First-principles data

Q: What does r2SCAN+rVV10 give for the reaction Si-O + H2S → Si-SH + H-O of one molecule with one Si-O bond in low-k organosilicate glass (SiCOH) with a 2:3 CH3:Si ratio (Si27C18O45H54 supercell) (at one 1.62 Å bond picked as typical, with the attacked Si bonded to 3 O and 1 C, and the leaving O to 2 Si at an angle of 150° to the bond, with the molecule beside it, before it reacts) (remark: the glass is a bond-switching model)?
A: The Bader charge of the attacked Si is 3.15 e, the Bader charge of the leaving O is -1.64 e, the Bader charge of the molecule's S is 0.03 e and the Bader charge of the transferred H is -0.04 e.